HSE06-D3(BJ)//r2SCAN+rVV10 run on amorphous SiO₂ surface with a coverage of 4.1 OH/nm², etch step (*O)2SiF2 + MeOH(g) → (*O)SiF2(OCH3) + *OH (MeOH breaking the Si-O back bond; once the site has reacted with 1 HF), cleavage of the 1.61 Å bond of the Si initially coordinated by F at 1.57 and 1.58 Å and O at 1.59 and 1.61 Å, cell area 1.45 nm² (remark: not checked against measurements; one patch of a glass that a learned potential made; one site of one small amorphous model; the surface is metastable, as it has a lower form) finished: binding energy of the reactant to the surface (negative if bound) = -0.83 eV, energy change on forming the product from the separated reactants = -0.33 eV